1. a-InGaZnO4 obtained at a quenching rate of 270 K ps⁻¹, O atom (bonded to 2 In and 1 Zn; 3.05 Å from the defect) at an O vacancy holding one H (charge -1; as H on metal; the missing O was bonded to 1 In and 2 Ga; nearest metals Ga at 1.7 Å, Ga at 1.8 Å, In at 2.5 Å, Ga at 3.4 Å and Zn at 3.4 Å): r²SCAN (remark: not checked against measurements; a learned potential made the glass; metals trap two of the electrons, and in HSE06 such forms are almost never as stable as charge +1; includes a lasting rearrangement of the glass; without the cell's charged background, about 0.2 eV higher per unit of positive charge; with the core hole its sign may differ) initial-state chemical shift of the O 1s binding energy from its mean in the defect-free film -0.76 eV, change in the atom's initial-state O 1s binding energy on introducing the defect -0.06 eV